Simulation summary

crystal; case; method; remark; result
the gas-phase abstraction ReCl5 + H → ReCl4 + HCl; -; PBE0-D3(BJ)//ωB97X-D3(BJ); "the same calculation in ωB97M-V missed its lab check on transition metals' reaction enthalpies; strong spin-orbit coupling is left out"; 298 K reaction enthalpy -157.8 kJ/mol
low-density a-InGaZnO4 (ρ = 5.53 g/cm³); "Zn atom (bonded to 4 O; 3.81 Å from the defect) at an O vacancy holding two H (charge +2; as one H on metal and a hydroxyl; the missing O was bonded to 4 In; nearest metals In at 2.3 Å, In at 2.3 Å, In at 2.3 Å, In at 2.6 Å and Ga at 3.6 Å)"; HSE06 on r2SCAN geometries; "such values missed their lab check; a learned potential made the glass"; C_Q (e²qQ/h) of ⁶⁷Zn 26.9 MHz
adlayer of RuCp on Ru/Si-terminated CsCl-type RuSi(110); supercell area of 1.7 nm²; RPBE//rev-vdW-DF2; not checked against measurements; ΔE_f per adsorbate at 4.1 nm^-2 vs. Ru(s), CH4(g), H2(g), mean 7.29 eV
gas-phase dissociative electron attachment e⁻ + InMe(tBu) → In(tBu) + CH3⁻; -; r2SCAN-D4//ωB97X-D3(BJ); not checked against measurements; minimum energy thermochemically required for the reaction at 0 K 1.31 eV
protonolysis reaction TaCl5(g) + H2O2(g) → Ta(OOH)Cl4(g) + HCl(g); -; ωB97X-D3(BJ); -; "Δ‡S at 298 K and 1 bar (singlet PES, referenced to separated reactants) -158.9 J/(mol K); ΔZPVE from the separated reactants to the singlet TS -8.5 kJ/mol"
silicon replacing ruthenium at a Σ5 (210)[001] symmetrical tilt boundary in CsCl-structured RuAl; boundary loaded with 2.51 solute atoms per nm²; r²SCAN; the solute changed the boundary's structure; "shortest Si-Ru contact 2.35 Å; shortest Si-Al contact 2.69 Å; normal expansion relative to the clean grain boundary -0.04 Å"
the reaction Hacac* → acac* + H* on Ir(211); Hacac: acetylacetone (enol), acac: acetylacetonate; harmonic transition-state theory on optB88-vdW//rev-vdW-DF2; the same calculation in rev-vdW-DF2 missed its lab check on barriers; "200 °C forward rate constant, log10(k/s⁻¹) 7.1; 300 °C forward rate constant, log10(k/s⁻¹) 8.1; 400 °C forward rate constant, log10(k/s⁻¹) 8.9; log10 k_b (s⁻¹ per site, unit coverages) at 300 °C 1.6; log10 of the fraction of gas-phase collisions with the surface that lead to reaction at 300 °C 0.0"
electron-induced heterolytic cleavage MnOF → MnO⁺ + F⁻ in the gas phase; -; PBE0-D3(BJ)//ωB97X-D3(BJ); not checked against measurements; minimum energy thermochemically required for the reaction at 0 K 10.13 eV